Simulation summary

Re_5 on clean Ta-terminated θ-TaN(0001), before reaction with the surface | GGA-PBEsol (remark: the same calculation in r2SCAN+rVV10 missed its lab check; a larger cell may hold a lower, longer shape) | energy of the heaped or upright form relative to the flat-lying form: 1.60 eV
a 6-atom Fe cluster on monolayer MoSe2, unreacted with the surface | HSE06+D3(BJ)//r2SCAN+rVV10 (remark: the same calculation in r2SCAN+rVV10 missed its lab check; rests on an intact structure that is metastable against reacting with the surface; the flat form isn't level) | energy of the heaped or upright form relative to the flat-lying form: -0.48 eV
Ni_3 cluster on the clean TiC(100) surface, before reaction with the surface | r2SCAN+rVV10 (remark: this method missed its lab check) | energy of the heaped or upright form relative to the flat-lying form: 1.50 eV
cluster of 6 Ni atoms on a MoTe2 monolayer, before reaction with the surface | rev-vdW-DF2 (remark: the same calculation in r2SCAN+rVV10 missed its lab check; an atom lies within the surface; rests on an intact structure that is metastable against reacting with the surface; the flat form isn't level) | energy of the heaped or upright form relative to the flat-lying form: -0.91 eV